TaNCl2 (space group No. 11) by r²SCAN+rVV10 => ρ_calc 4.52 g/cm³, formation energy with respect to competing phases 62 meV atom⁻¹, cohesive energy 5.40 eV/atom